First-principles data

When magnesium telluride (space group Fm-3m, #225) is calculated with MS-B86bl (remark: doubtful), the mean electron effective mass is 0.22 electron masses.
We ran DFT (r2SCAN) on SrFe2O6 (space group P-31m, #162) (remark: doubtful) and found that its mean electron effective mass is 1.76 electron masses.
When In3Al2NP4 (space group Cm, #8) is calculated with DFT (r2SCAN), the mean electron effective mass is 0.13 electron masses.
When Ge4N4SO (space group Cm, #8) is calculated with DFT (r2SCAN), the mean electron effective mass is 0.29 electron masses.
When Cs4Ca4AsPSb2 (space group I4mm, #107) is calculated with r2SCAN-L, the mean electron effective mass is 0.55 electron masses.
When Ba4N2HBr (space group R-3m, #166) is calculated with r2SCAN+D3(BJ)-ATM, the mean electron effective mass is 0.73 electron masses.
We ran hybrid DFT (HSE06) on Ba2UMnS6 (space group Fm-3m, #225) and found that its mean electron effective mass is 1.17 electron masses.
We ran DFT (r2SCAN) on strontium zincate (space group Cmcm, #63) and found that its mean electron effective mass is 0.33 electron masses.
When WMo2S3Te3 (space group Cm) is calculated with r2SCAN+D3(BJ) (remark: doubtful), the mean electron effective mass is 0.55 electron masses.
We ran DFT-PBEsol on Mg2Mn2TeSe3 (space group Fmm2) (remark: not the ground state) and found that its mean electron effective mass is 1.60 electron masses.
When a 2D sheet of MgPbBr4 (space group P2/m, #10) (1 monolayer) is calculated with HISS, the mean electron effective mass is 0.38 electron masses.
When a sheet of TiGeTe6 (space group C2/m) (2 layers) is calculated with rVV10, the mean electron effective mass is 0.12 electron masses.
When CdGa2SnO6 (space group C2/c, #15) is calculated with r2SCAN-L, the mean electron effective mass is 0.27 electron masses.
When Tl4InBr5 (space group I4/m) is calculated with DFT (r2SCAN), the mean electron effective mass is 0.32 electron masses.
When BaAgBiSe3 (space group P21/m, #11) is calculated with WC, the mean electron effective mass is 0.27 electron masses.
We ran mBEEF on ScPbIO6 (space group P312, #149) and found that its mean electron effective mass is 0.77 electron masses.
When Mg2CdZn2Se5 (space group Imm2, #44) is calculated with DFT-PBEsol, the mean electron effective mass is 0.12 electron masses.
When InAl2GaP3As (space group Pm, #6) is calculated with DFT (r2SCAN) (remark: doubtful: two programs disagree under PBEsol), the mean electron effective mass is 0.33 electron masses.
When Ba2Bi2S5 (space group C2/m) is calculated with DFT-PBEsol, the mean electron effective mass is 0.34 electron masses.
We ran BLYP on Li6AsSb (space group P-6m2, #187) and found that its mean electron effective mass is 0.30 electron masses.
We ran DFT (r2SCAN) on Mg2Zn6Se3STe4 (space group Fmm2, #42) and found that its mean electron effective mass is 0.15 electron masses.
When BaCaCdAs2 (space group Cmc21, #36) is calculated with DFT-PBEsol, the mean electron effective mass is 0.32 electron masses.
When ZrSnPtSe5S (space group Cm, #8) is calculated with MS1, the mean electron effective mass is 0.84 electron masses.
We ran HISS on La2CoAlO6 (space group R-3, #148) and found that its mean electron effective mass is 1.25 electron masses.
We ran DFT-PBEsol on Ag2AlBS4 (space group C2, #5) (remark: doubtful: it relaxed to a cell whose proportions differ from the given one's by over 8%) and found that its mean electron effective mass is 0.23 electron masses.
When Ca2PbBr6 (space group C2/m, #12) is calculated with r2SCAN+D3(BJ), the mean electron effective mass is 0.87 electron masses.
When a 2D sheet of Mo2S3Te (space group C2/m, #12) (1 monolayer) is calculated with DFT (LDA), the mean electron effective mass is 0.57 electron masses.
We ran DFT (LDA) on SrPb2Te3 (space group Immm, #71) and found that its mean electron effective mass is 0.15 electron masses.
We ran rVV10 on a 2D sheet of Hf2Pt3S7Se3 (space group Cm, #8) (2 layers thick) and found that its mean electron effective mass is 0.46 electron masses.
When SnPbGeBr6 (space group P312, #149) is calculated with vdW-DF2, the mean electron effective mass is 0.42 electron masses.
We ran r2SCAN+D4 on NaAg2Cl3 (space group I4/mmm, #139) and found that its mean electron effective mass is 0.33 electron masses.
We ran HISS on LiBaInCl6 (space group P312) and found that its mean electron effective mass is 0.67 electron masses.